DFT results

formula  symmetry  case  method  remark  change in the work of rigid separation from the pure host value, per zirconium atom [eV]  critical cleavage stress σc for rigid separation [GPa]  relative change in peak traction with respect to the pure crystal [%]
Cu  Fm-3m  decohesion at a (100) layer of zirconium atoms substituting for copper, Γ_Zr = 3.92 nm⁻² (1 per 4 primitive 2D cells), cell charge q = 0, cleaved between atomic planes spaced by 1.79 Å  r²SCAN  not checked against measurements  0.00  22.7  -3.7